Q: What does r²SCAN+rVV10 give for BF3 on unpassivated In0.5Ga0.5As(110) (associative (non-dissociative) adsorption at 0.69 nm⁻²) (remark: the alloy is an ordered stand-in)?
A: The adsorption-induced deformation energy of the surface is 0.21 eV, the E_def(adsorbate) is 1.24 eV, the E_int between the deformed adsorbate and surface is -2.09 eV, the E_ads,nl (nonlocal dispersion part of the adsorption energy) is -0.19 eV, the ZPE change on adsorption is -0.01 eV and the highest adsorbate harmonic frequency is 1240 cm-1.

Q: What does HSE06-D3(BJ)//r²SCAN+rVV10 give for the reaction O-VOCl2* + H → O-VOCl* + HCl (ligand's removal by a hydrogen atom; following O-H* + VOCl3 → O-VOCl2* + HCl; the grafted V is bonded to one O of the surface) on α-cristobalite SiO2(101) with 4.9 single silanols per nm² (1.63 nm² cell) (remark: not checked against measurements)?
A: The energy barrier measured from the adsorbed state is 0.09 eV, the energy of the transition state above the separated reactants is 0.08 eV, the backward barrier from the adsorbed products is 2.29 eV and the overall energy barrier including desorption (largest rise from any state to a later one) is 0.34 eV.